formula, symmetry, system, theory, result
Ti₃RuPd₄, "P4/mmm, No. 123", "point defect V_Ti (q = 0) (14-fold site), 32 atoms/cell", DFT (r2SCAN), density of states within about 0.4 eV of the Fermi energy 0.548 states/eV per atom
Ba2In5Ga3, C222, "Zn substituting for In (site 2 of 4), 1 in 15", DFT (PBEsol), energy of substitution 0.15 eV
Ti₂Pt₂GaSb (110) surface, "I-42d, No. 122", 10.7 Å slab, hybrid DFT (HSE06), calculated E_gap 0.23 eV
WPt14Pd, P4/mmm, "neutral W-on-Pt antisite (site 2 of 5), 32-atom cell, from the pure elements", r2SCAN+SOC, E_f -0.13 eV